DFT results

breaking of the Si-O bond in a cluster model of SiO2, Si(OSiH3)(OH)2-OSiH3, on reaction with H3PO4 in the aqueous phase, +1 explicit H2O, [etchant] = 1 M, associative route / PBE0-D3(BJ)/SMD//B3LYP-D4 (remark: this method missed its lab check) / relative free energy of the product complex (PC) at 25 °C, with the sum of the isolated reactants set to zero 21.5 kJ/mol
the aqueous cleavage of the Si-Si bond of Si(SiH3)2(OH)-SiH3 (a cluster model of silicon) by OH⁻, 6 further explicit waters, etchant at 1 mol/L, associative path / PBE0-D3(BJ)/SMD//B3LYP-D4 (remark: this method missed its lab check) / relative free energy of the product complex (PC) at 25 °C, with the sum of the isolated reactants set to zero -74.0 kJ/mol